Simulation summary

When cubic PdCs₂H₆ (Fm3̄m) is calculated with r2SCAN meta-GGA, the Cs 5p orbital occupancy per atom is 6.0, the mean energy of the filled cesium 5p states measured from the valence band edge is -6.81 eV, the Pd 4d orbital occupancy per atom is 9.0, the mean energy of the filled palladium 4d states measured from the valence band edge is -2.05 eV, the H 1s orbital occupancy per atom is 1.3 and the mean energy of the filled hydrogen 1s states measured from the valence band edge is -1.17 eV. When C16H20AuN4NaO4S6 (P-1) is calculated with r2SCAN+rVV10, the N 2p orbital occupancy per atom is 3.6, the mean energy of the filled nitrogen 2p states measured from the valence band edge is -4.51 eV, the H 1s orbital occupancy per atom is 0.6, the mean energy of the filled hydrogen 1s states measured from the valence band edge is -5.76 eV, the S 3p orbital occupancy per atom is 3.9 and the mean energy of the filled sulfur 3p states measured from the valence band edge is -3.53 eV.